Calculated properties

AlAs (space group F-43m), Be on Al's site at the As core of the 30° Shockley partial, Burgers vector 1/6⟨112⟩, line along ⟨110⟩, glide plane (111), core structure: glide set, with its core atoms paired along the line, one defect per 16.1 Å of line by HSE06 on r2SCAN geometries (remark: not checked against measurements) -> lowest-formation-energy charge state in the dislocation core, E$_F$ at midgap -1 e, thermodynamically stable defect charge state in bulk, midgap Fermi level -1 e
additional iridium atom in the amorphous LaAlO$_3$ matrix, E$_F$ − E$_{VBM}$ = E$_g$/2 by HSE06 on r2SCAN geometries (remark: not checked against measurements; a learned potential made the glass) -> preferred charge state 1 e
additional cesium atom in the amorphous Si$_2$N$_2$O matrix, E$_F$ − E$_{VBM}$ = E$_g$/2 by r2SCAN (remark: not checked against measurements; a learned potential made the glass; the guest binds to a flaw of the glass in some cells) -> preferred charge state 1 e
additional Ag atom in organosilicate glass (SiCOH) containing one CH3 group for every three Si, E$_F$ − E$_{VBM}$ = E$_g$/2 by PBEsol on r2SCAN geometries (remark: not checked against measurements; the glass is a bond-switching model) -> preferred charge state 1 e
Ge interstitial in hydrogenated amorphous silicon (a-Si:H, 10 at.% H), E$_F$ − E$_{VBM}$ = E$_g$/2 by DD-PBE0 on r2SCAN geometries (remark: not checked against measurements; a learned potential made the glass; no lower charge was tried) -> preferred charge state 0.00 e